Simulation summary

Compound	Space group	System	Functional	Surface energy [J/m²]
delta-MoN(10-10)	P63mc	-	r2SCAN+rVV10	2.68
hexagonal BN(0001)	P-6m2	different surface termination	r2SCAN+D4	3.08
cubic PtBe(110)	Pm-3m	-	GGA-PBE	1.62
LaPtP	P63/mmc	(0001) surface	r2SCAN meta-GGA	1.46
tetragonal ZrVGe(001)	P4/nmm	-	GGA-PBE	1.96
spinel Y2CdSe4(311)	-	-	r2SCAN+rVV10	0.75
tetragonal BaSc3Sb2(001)	P4/nmm	-	GGA-PBE	0.14
orthorhombic BaPdPb(101)	Pnma	-	r2SCAN meta-GGA	0.47